formula & symmetry & method & remark & mixing enthalpy with respect to P2/m Na2LaBiS4 and P2/m Na2LaBiSe4 [meV atom⁻¹] \\
\hline
Na2LaBiSe2S2 & P2/m & LDA (VWN) & doubtful: it includes the strain energy of another functional's geometry & 20.79 \\